compound & symmetry & case & method & remark & result \\
\hline
monoclinic TiMo$_8$ & No. 12 & (100) surface plane, 18.0 Å film & PBEsol & - & density of states within about 0.2 eV of the Fermi energy 0.658 states/eV per atom \\
zero-dimensional perovskite tetracesium lead hexabromide & No. 167 & In-for-Pb substitution, 1 in 4 & DD-RSH-CAM & - & calculated ε(lowest unoccupied) − ε(highest occupied) 2.433 eV; net magnetic moment of the simulation cell (spin only) 1 μ_B; highest spin moment of any atom 0.451 μ_B \\
MgHgCu8P4 & C2/m & - & PET-OMAD-S (machine-learned potential) & doubtful: the cell and its end members may not have kept one structure & ΔH$_{mix}$ relative to MgCu$_4$P$_2$ (R$\bar{3}$m) and HgCu$_4$P$_2$ (R$\bar{3}$m) 24.33 meV per atom \\
La2Pt2SiGe3 & Amm2 & - & PBEsol & - & density of states within about 0.4 eV of the Fermi energy 0.388 states/eV per atom; Voigt–Reuss–Hill shear modulus 50.21 GPa; Hill-averaged Young's modulus 131.2 GPa; frequency of the highest optical mode at Γ in the computed cell 356.9 cm^-1; ΔH$_{mix}$ relative to LaPtGe$_2$ (Cmcm) and LaPtSi$_2$ (Cmcm) 25.16 meV per atom; Poisson's ratio (Hill) 0.306 \\
hexagonal LuPdPb & No. 189 & - & r2SCAN & - & density of states within about 0.4 eV of the Fermi energy 0.361 states/eV per atom \\
tetragonal MgVO$_2$ & No. 141 & - & r2SCAN+SOC & - & highest spin moment of any atom 2.512 μ_B; magnitude of the largest atomic orbital magnetic moment 0.023 μ_B \\
monoclinic Mo$_2$Se$_3$Te & No. 6 & neutral antisite Se on the Te sublattice, 24-atom cell & r2SCAN+D3(BJ) & - & mean outward NN displacement Δr around the defect -0.021 angstrom; largest host-atom relaxation distance 0.058 angstrom \\
orthorhombic SrSeO$_3$ (strontium selenite) & No. 62 & (100) surface plane, 18.7 Å film & HSE06 & - & average nearest-neighbor distance 1.877 angstrom; vertical distance between the film's topmost and bottommost nuclei 17.17 angstrom; shortest interatomic distance d$_{min}$ 1.671 angstrom \\
trigonal RbMnVBr$_6$ & No. 149 & (11$\bar{2}$0) surface plane, 13.3 Å film & r2SCAN & - & average nearest-neighbor distance 2.613 angstrom; vertical distance between the film's topmost and bottommost nuclei 12.66 angstrom; shortest interatomic distance d$_{min}$ 2.360 angstrom \\
monoclinic InAl$_5$Sb$_6$ & No. 8 & - & HSE06 & - & calculated widest band gap in the vicinity of the Fermi level 1.425 eV; calculated ε(lowest unoccupied) − ε(highest occupied) 1.425 eV \\
BiCs2I6In & R-3, no. 148 & - & BEEF-vdW & - & m$_e$* 0.21 m_e \\
monoclinic CaAuGa & No. 12 & (100) surface plane, 7.7 Å film & HSE06 & - & density of states within about 0.2 eV of the Fermi energy 0.493 states/eV per atom \\
Mg2B & C2/m & (010) surface, 9.4 Å film & PBEsol & doubtful & density of states within about 0.2 eV of the Fermi energy 0.349 states/eV per atom \\
orthorhombic WCoRh & No. 44 & - & PBEsol & - & total magnetic moment per atom 0.20 μ_B/atom \\
orthorhombic Pt$_4$CuAl$_3$ & No. 69 & - & HSE06 & - & density of states within about 0.2 eV of the Fermi energy 0.158 states/eV per atom \\
tetragonal BaCrS$_2$ & No. 129 & Y-for-Ba substitution, 1 in 8 & r2SCAN & - & lattice constant a 4.597 angstrom; cell length c 9.098 angstrom; average bond length at the dopant site (14 nearest neighbors) 3.662 angstrom; ΔV/V (per-atom volumes) -0.978 % \\
tetragonal Y$_4$NbN$_5$ & No. 79 & - & PBEsol & - & bulk modulus B$_0$ 168 GPa \\
Ta3Mo2 & I4/mmm & (110) surface, 9.1 Å film & PBEsol & - & work function 4.72 eV \\
orthorhombic HfRuSi & No. 62 & (010) surface plane, 8.1 Å film & PBEsol & - & work function 4.49 eV \\
tetragonal BaIrGe & No. 129 & (100) surface plane, 8.4 Å film & LDA & - & work function 2.17 eV \\
tetragonal HfNb$_2$Mo & No. 123 & (110) surface plane, 6.8 Å film & r2SCAN & - & specific surface energy 2.21 J m-2 \\
L10 AuCu & - & Ag-for-Au substitution, 1 in 16 & PBEsol & - & density of states within about 0.4 eV of the Fermi energy 0.278 states/eV per atom \\
RuRh$_8$ & - & thin film exposing the (100) face, about 8 Å thick ({110} on the underlying cubic axes) & r2SCAN & - & work function 4.39 eV \\
orthorhombic Pb$_3$SeTe$_2$ & No. 59 & (100) surface plane, 6.7 Å film & LDA & - & work function 4.53 eV \\